Simulation summary

We ran r²SCAN+rVV10 on a Cl atom (in ClF, which has no bond to the surface; bonded to F) of reacted ClF3 (split into ClF (with no bond to the surface), CH3F (with CH3 from the slab, with no bond to the surface) and F (on Si)) on Si(111), with one CH3 on each top Si atom (coverage 0.87 per nm²) (remark: other products may be lower) and found that its bond length Cl-F is 1.66 Å and its height above the adsorbate-free surface's top heavy atom is 3.3 Å.